Calculated properties

clean (0001)-oriented α-Al2O3 surface, In atom (bonded to 3 Cl, and to 3 O of the surface) of intact adsorbed InCl3, surface coverage 0.73 nm⁻²; r2SCAN+rVV10; bond length In-Cl: 2.51 Å; bond length In-O (to the surface): 2.18 Å; height above the adsorbate-free surface's top heavy atom: 1.5 Å